Simulation summary

## bare Pt(111) surface, surface Pt atom (bonded to 9 Pt, and to C and Co of the adsorbate; 0.2 Å above the adsorbate-free surface's top heavy atom) beside the adsorbed product of the step Co(C5H5)(CO)* → Co(C5H5)* + CO* (earlier: CoCp(CO)2 dissociates at its bond to CO), coverage 0.94 per nm²
r2SCAN+rVV10 results
remark: the program warned about the relaxation's electronic state; the product may have lower forms
shortest bond length Pt-Pt: 2.74 Å
longest bond length Pt-Pt: 2.92 Å
bond length Pt-C (to the adsorbate): 2.13 Å
bond length Pt-Co (to the adsorbate): 2.54 Å

## silicon carbide (#216), sodium interstitial at the Si-core 30-degree Shockley partial, Burgers vector 1/6⟨112⟩, line along ⟨110⟩, glide plane (111), core structure: glide set, with its core atoms paired along the line, one defect per 12.3 Å of line
HSE06 on r2SCAN geometries results
remark: the same calculation in r2SCAN missed its lab check in Si
binding energy to the dislocation (positive if they attract, Fermi level 0.77 eV above the valence band): 3.91 eV
binding energy to the dislocation (positive if they attract, Fermi level 2.23 eV above the valence band): 3.91 eV

## amorphous In-Ga-Zn oxide (In:Ga:Zn = 10:1:1), Ga atom (bonded to 4 O; 2.41 Å from the defect) at interstitial H (charge -1; as a hydroxyl; nearest metals Ga at 2.4 Å, In at 2.6 Å, In at 2.7 Å, In at 2.7 Å and In at 3.2 Å)
HSE06 on r2SCAN geometries results
remark: such values missed their lab check; a learned potential made the glass; metals trap two of the electrons, and in HSE06 such forms are almost never as stable as charge +1; includes a lasting rearrangement of the glass
quadrupole coupling C_Q of ⁷¹Ga: -21.3 MHz

## GeSe2 glass, reaction Ge-Se + HCl → Ge-Cl + H-Se of one molecule with one Ge-Se bond, at one 2.5 Å bond picked for a low transition state, with the attacked Ge bonded to 3 Se, and the leaving Se to 2 Ge at an angle of 93° to the bond, at the transition state
r2SCAN+rVV10 results
remark: a learned potential made the glass
Bader charge of the attacked Ge: 0.75 e
Bader charge of the leaving Se: -0.53 e
Bader charge of the molecule's Cl: -0.48 e
Bader charge of the transferred H: 0.32 e

## amorphous 1:3:2 indium-gallium-zinc oxide, Ga atom (bonded to 4 O; 3.82 Å from the defect) at an O vacancy with one H 3.6 Å away (charge -1; as H on metal; the missing O was bonded to 1 Ga and 3 Zn; the metals nearest to the vacant site are Zn at 1.2 Å, Ga at 1.6 Å, Zn at 2.4 Å, Ga at 3.0 Å and Ga at 3.5 Å)
HSE06 on r2SCAN geometries results
remark: such values missed their lab check; a learned potential made the glass; metals trap two of the electrons, and in HSE06 such forms are almost never as stable as charge +1; the sign means little, as η is near 1
quadrupole coupling C_Q of ⁷¹Ga: -15.0 MHz

## gaseous MnCp(CO)2(NCMe), name: (acetonitrile)dicarbonyl(cyclopentadienyl)manganese
ωB97M-V//ωB97X-D3(BJ) results
change in the cation's energy on relaxing from the neutral's geometry: -0.32 eV

## Ga2O3 in the amorphous phase, O atom (bonded to 2 Ga; to 3 Ga without the defect; 1.68 Å from the defect) at an O vacancy (charge +2; the missing O was bonded to 3 Ga; nearest metals Ga at 1.6 Å, Ga at 2.0 Å, Ga at 2.1 Å, Ga at 3.6 Å and Ga at 3.6 Å)
HSE06 on r2SCAN geometries results
remark: such values missed their lab check; a learned potential made the glass; includes a lasting rearrangement of the glass; the sign means little, as η is near 1
quadrupole coupling C_Q of ¹⁷O: 5.38 MHz

## elementary step Si3H8* → SiH3SiH2SiH2* + H* on TaSi2(10-12) (Si termination) with CH3 pre-adsorbed at 7.9 per nm², 1.53 nm² cell
RPBE//rev-vdW-DF2 results
remark: not checked against measurements; the surface itself rearranges; the layer rearranges into a lower form than its reference; an adsorbed state may be short-lived; it may split as it lands; the layer rearranges into a higher form than its reference, and a lower one may exist; the layer has a lower arrangement that the search missed
reaction energy (each species adsorbed separately): 0.43 eV

## the reaction HF* → F* + H* on Al-terminated Al3Ti(110) precovered with 15.0 F per nm², 1.4 nm² cell
RPBE//rev-vdW-DF2 results
remark: the surface itself rearranges; the layer rearranges into a higher form than its reference, and a lower one may exist; an adsorbed state may be short-lived; the layer has a lower arrangement that the search missed; the barrier may be too high, as the path starts above the reactants' lowest state; counts from the reactant's rearranged layer; the top may be too high, as its layer is in a higher form than the reactant's; may include a further rebuilding of the surface; a lower path, on which other bonds change too, may exist; the saddle is mainly another motion than the bond's breaking
reverse activation barrier from the separately adsorbed products: 3.13 eV

## niobium-doped 2H-MoTe2 (P63/mmc) at a doping level of 5.4×10²⁰ atoms/cm³ (4.17% Mo-site substitution), bulk layered crystal, periodic array of neutral dopants, at the undoped r2SCAN+rVV10 lattice, no spin-orbit coupling
HSE06 on r2SCAN+rVV10 geometries results
remark: this method missed its lab check
computed change in the band gap (undoped host with as many holes in jellium): -0.024 eV

## a rearranged form of hydroxylated tetragonal SrTiO3(001), SrO-ended, with OH that bridge two Sr and lattice OH, after replacing 0.8 OH per nm² by Br, 1.21 nm² cell
r2SCAN+rVV10 results
shift of the vacuum level from the unmodified surface (against the potential deep in the slab): 0.84 eV

## α-phase Al2O3(0001) surface after hydroxylation, with an areal density of bridging OH of 15.3 nm⁻², reaction O-AlMe(OiPr)* + O3 → O-AlMe(OCMe2-OOOH)* (oxidant's insertion; following O-H* + AlMe2(OiPr) → O-AlMe(OiPr)* + CH4; the grafted Al is bonded to one O and one OH of the surface), 1.37 nm² cell
rev-vdW-DF2//r2SCAN+rVV10 results
remark: not checked against measurements; an electron probably moves on adsorption; its electronic state is in doubt; the surface has already gained unpaired spins
adsorption energy before reaction (negative if bound): -0.89 eV

## amorphous Al2O3 on amorphous InGaZnO4, added S atom (bonded to 1 O at 1.64 Å and 2 Al at 2.35 to 2.45 Å; 5.6 Å into the amorphous Al2O3 from the interface) at an O vacancy with added S (charge +2; 5.6 Å into the amorphous Al2O3 from the interface) in a stack
r2SCAN ΔSCF on HSE06 geometries results
remark: atoms' shifts narrowly missed their lab check; one small model of the interface; includes a wider rearrangement of the stack; a final state kept from drawing electrons into an empty level
core-level S 2p3/2 binding energy (on a scale that puts the mean O 1s line of the amorphous Al2O3 at 531 eV, calibrated to one measured line of each element): 164.42 eV

## Ge(111), with one Br on each top Ge atom, etch step (*Ge)2GeBr2 + HCl(g) → (*Ge)GeBr2Cl + *GeH (HCl breaking the Ge-Ge back bond; once the site has reacted with 1 Br2), 1.25 nm² cell
rev-vdW-DF2//r2SCAN+rVV10 results
remark: not checked against measurements; an adsorbed atom starts beneath the surface; includes the strain of a crowded layer; other bonds change too; the path was followed in a higher electronic state
reaction energy (from the separated reactants to the product): -1.40 eV

## elementary step cyclo[CCH2CH2CHCHCH2CH2CH]* + O* -> cyclo[CCCH2CH2CHCHCH2CH2]* + OH* on the Ir(100) surface
optB88-vdW//rev-vdW-DF2 results
remark: not checked against measurements
reaction energy (each species adsorbed separately): -0.74 eV

## Si–H bond of Si(CH3)3–H, a cluster model of hydrogen-rich SiC or SiCO, cleaved by OH⁻ in water, 3 further explicit waters, etchant at 1 mol/L, associative path
ωB97M-V/C-PCM//B3LYP-D4 results
remark: this method missed its lab check; in ωB97M-V/SMD it lies below a neighboring minimum, so is no barrier from that side
Gibbs energy of the third transition state relative to the separated reactants (H transfer, 25 °C): 23.3 kJ/mol

## cleavage of Si-O in Si(CH2CH2CF3)(OH)2-OSiH3 by the HF/H3O⁺ pair in water, Si(CH2CH2CF3)(OH)2-OSiH3 being a cluster model of either a low-k film or a silane monolayer, 3 further explicit waters, etchant at 1 mol/L, its parts already together, associative path
ωB97M-V/SMD//B3LYP-D4 results
remark: this method missed its lab check
electronic energy of the third intermediate relative to the separated reactants (adduct): -41.0 kJ/mol
electronic energy of the fourth transition state relative to the separated reactants (Si-O breaks): -40.5 kJ/mol
electronic energy of the product complex relative to the separated reactants: -58.0 kJ/mol

## N2O adsorbed on Ru(0001) precovered with 3.1 Me-amd per nm², 1.59 nm² cell, Me-amd: N,N'-dimethylacetamidinate
r2SCAN+rVV10//rev-vdW-DF2 results
remark: a rough estimate, and no saddle
energy to press the molecule through the layer, relative to the gas: 0.32 eV

## amorphous 2:1:1 indium-gallium-zinc oxide, O atom (bonded to 2 In and 1 Ga; to 3 In and 1 Ga without the defect; 3.19 Å from the defect) at an O vacancy (charge 0; the missing O was bonded to 1 In, 2 Ga and 1 Zn; nearest metals Ga at 1.6 Å, Ga at 1.6 Å, In at 2.2 Å, Zn at 2.4 Å and In at 3.7 Å)
HSE06 on r2SCAN geometries results
remark: such values missed their lab check; a learned potential made the glass; the sign means little, as η is near 1
quadrupole coupling C_Q of ¹⁷O: -3.89 MHz

## H diffusion along the coincidence interface of Mo(110) with bcc Ta(110), matched at 9:8 surface cells, rotated by 19.5°, Ta strained by 1.1% and 1.1%
PBEsol results
remark: the same calculation in r2SCAN missed its lab check; an idealized interface; the defect probably lies lower away from the interface; an atom of the conductor has entered the other material
migration barrier of the interstitial H (along [-111]): 0.30 eV
migration barrier of the interstitial H (along [1-12]): 0.30 eV

## Pd in place of one Nb atom 1.2 Å below the Si-terminated NbSi2(10-12) surface
r2SCAN+rVV10 on rescaled rev-vdW-DF2 geometries results
remark: the same calculation in rev-vdW-DF2 missed its lab check on pure metals
substitution energy (Pd taken from solid Pd, Nb returned to solid Nb): 0.67 eV
segregation energy (from the like site 4.1 Å deep, negative if this site is favored): -1.31 eV

## amorphous In-Ga-Zn oxide (In:Ga:Zn = 1:2:1), In atom (bonded to 5 O; 3.88 Å from the defect) at an O vacancy (charge 0; the missing O was bonded to 2 Ga and 1 Zn; nearest metals Zn at 1.6 Å, Ga at 1.7 Å, Ga at 2.3 Å, Ga at 2.8 Å and Zn at 3.7 Å)
HSE06 on r2SCAN geometries results
remark: such values missed their lab check, which had only other elements; a learned potential made the glass
quadrupole coupling C_Q of ¹¹⁵In: 161 MHz

## interstitial C near the interface of nitrided SiO2 on the polar faces of 4H-SiC, 0.6 Å into the amorphous SiO2 from interface 2, the C face, (000-1), of 4H-SiC against nitrided SiO2, bonded to 2 C at charge +2, bonded to 1 C + 3 Si at charge -2, Fermi level at the VBM of 4H-SiC, against graphite
r2SCAN results
remark: one site in one model; includes a wider rearrangement of the stack; its rebonding leaves an atom further out short of a bond; the defect moves or rebonds away from this site; not converged with the cell's size; not checked against measurements
formation energy (charge 0): 0.93 eV

## cubic SiC (3C, F-43m) with 3.12% of the silicon atoms replaced by manganese (1.5×10²¹ cm⁻³), periodic array of neutral dopants, at the undoped r2SCAN lattice, no spin-orbit coupling
HSE06 on r2SCAN geometries results
remark: not checked against measurements
computed mean energy of the lowest majority-spin Mn d level in the gap (above the valence band edge): 1.49 eV
computed bottom of the lowest majority-spin Mn d level in the gap (above the valence band edge): 1.49 eV
computed top of the lowest majority-spin Mn d level in the gap (above the valence band edge): 1.49 eV
filling of the lowest majority-spin Mn d level in the gap: 100 %
share on Mn of the lowest majority-spin Mn d level in the gap: 44 %

## bare rutile TiO2(110), ordered monolayer of the carboxylic acid C11H5F17O2 (R-COOH → RCOO* + H*, R = 1H,1H,2H,2H-perfluorodecyl, H* on a surface anion), 3.49 molecules per nm², 2 per cell
optB88-vdW on rev-vdW-DF2 geometries results
remark: this kind of calculation missed its lab check; sensitive to the slab's thickness; such changes were mostly too negative; protons moved, so the layer isn't quite the equation's product
change in work function on coating (the step in the vacuum level, with no band bending): 0.22 eV

## H/Si(111), reaction GeCl4(g) + H* → GeCl3* + HCl(g) (exchange with a surface group; the two bonds swap partners) at a surface Si atom, 1.15 nm² cell
transition-state theory on HSE06-D3(BJ)//r2SCAN+rVV10 results
remark: not checked against measurements
log10 of the rate of crossing the barrier in s⁻¹ (from the gas at 1 Torr, per free site, 400 °C): -11.0
log10 of the rate of crossing the barrier in s⁻¹ (from the gas at 1 Torr, per free site, 600 °C): -7.8
log10 of the rate of crossing the barrier in s⁻¹ (from the gas at 1 Torr, per free site, 800 °C): -5.7
log10 of the rate of crossing the barrier in s⁻¹ (from the gas at 1 Torr, per free site, 1000 °C): -4.3
log10 of the rate constant of crossing the barrier in s⁻¹ (from the adsorbed state, 400 °C): -2.9
log10 of the rate constant of crossing the barrier in s⁻¹ (from the adsorbed state, 600 °C): 0.8

## SiMe3Cl adsorbed on GaAs(110), with one OH on each top Ga and one H on each top As, coverage 0.74 per nm², intact
r2SCAN+rVV10 results
remark: the surface is metastable, as it has a lower form; at best metastable, as a reacted form is lower in r2SCAN+rVV10
shortest hydrogen bond (O-H···Cl, from the surface's H to the acceptor): 2.50 Å
largest change in Si-Cl bond length on adsorption: 0.040 Å

## SnS2 (P-3m1), 1T polytype, in shear on (0001) along [-1100], other stresses relaxed
r2SCAN+rVV10 results
remark: the indices depend on the axes' setting, which may be turned 180° about c from the usual one
strain energy (at 1.4% shear strain): 0.1 meV/atom
strain energy (at 3.5% shear strain): 0.9 meV/atom
strain energy (at 7% shear strain): 3.6 meV/atom
strain energy (at 8.8% shear strain): 5.6 meV/atom
strain energy (at 10.5% shear strain): 7.8 meV/atom
strain energy (at 12.2% shear strain): 10.0 meV/atom

## (0001)-oriented β-Si3N4 with 6.0 NH2 and 6.0 NH surface species per nm², band of the rock of CH3 bonded to N (mixed with the antisymmetric deformation of CH3 bonded to N; the highest in wavenumber of 3 such; one mode per cell) at the reacting site after the step N-Hf(NH2)(NMe2)2* + NH3 → N-Hf(NH2)2(NMe2)* + HNMe2 (earlier: Hf(NMe2)4 binds at N-H and loses NMe2 as HNMe2, then NH3 replaces the grafted group's NMe2 with NH2, releasing HNMe2), 1.5 nm² cell
rev-vdW-DF2 results
remark: such values missed their lab check in r2SCAN+rVV10; the product may have lower forms
harmonic wavenumber: 1225 cm-1

## gas-phase dissociative ionization e⁻ + PMe2(NEtMe) → PMe2 + NEtMe⁺ (rearranged) + 2 e⁻
r2SCAN-D4//ωB97X-D3(BJ) results
remark: not checked against measurements
thermochemical threshold energy at 0 K: 7.95 eV

## CH3CH2I* → CH2CH2I* + H* on Rh(111) with 2.5 Me-amd per nm², 1.57 nm² cell, Me-amd: N,N'-dimethylacetamidinate
harmonic transition-state theory on r2SCAN+rVV10//rev-vdW-DF2 results
remark: the same calculation in rev-vdW-DF2 missed its lab check on clean surfaces' barriers; the slab's lower magnetic state isn't used; may be too fast, as any rise to the separated fragments isn't counted; a reactant or product has no intact minimum
log10 of the forward rate constant in s⁻¹ (200 °C): 3.2
log10 of the forward rate constant in s⁻¹ (300 °C): 4.8
log10 of the forward rate constant in s⁻¹ (400 °C): 6.0
log10 of the reaction probability per collision from the gas (300 °C, if the layer doesn't block it): -0.8

## clean GaAs(110), reaction AsH3(g) → AsH2* + H* (dissociative adsorption; AsH2 goes to the Ga atom and H to the N atom) at two bonded surface atoms (bare Ga and bare N), 1.35 nm² cell
transition-state theory on rev-vdW-DF2//r2SCAN+rVV10 results
remark: r2SCAN+rVV10 missed its lab check on barriers
log10 of the rate of crossing the barrier in s⁻¹ (from the gas at 1 Torr, per free site, 400 °C): 0.7
log10 of the rate of crossing the barrier in s⁻¹ (from the gas at 1 Torr, per free site, 550 °C): 1.2
log10 of the rate of crossing the barrier in s⁻¹ (from the gas at 1 Torr, per free site, 700 °C): 1.5
log10 of the rate constant of crossing the barrier in s⁻¹ (from the adsorbed state, 400 °C): 7.5
log10 of the rate constant of crossing the barrier in s⁻¹ (from the adsorbed state, 550 °C): 8.4
log10 of the rate constant of crossing the barrier in s⁻¹ (from the adsorbed state, 700 °C): 9.1